[PBEsol] wurtzite Al0.75Sc0.25N with 8.33% La on the cation sublattice, (0001) film, -1% biaxial strain, one Al32Sc12La4N48 SQS (remark: not checked against measurements): longitudinal acoustic velocity along c (open circuit) = 8.25 km s⁻¹
[LDA] Li-Si co-doped wurtzite AlN with 12.5% Li and 25% Si on the cation sites, zero pressure, one Al30Si12Li6N48 SQS: longitudinal acoustic velocity along c (open circuit) = 10.67 km s⁻¹